Within DFT (r2SCAN), Ir4CuPt3 [#42] is found to have a volume of 14.4 Å³/atom.
Fe2Sb3 [#167] (-1.5% equibiaxial strain in (0001)) was studied in SevenNet-0 (machine-learned potential) (remark: doubtful: it relaxed to a cell whose proportions differ from the given one's by over 8%), where its volume equals 19.7 Å³/atom.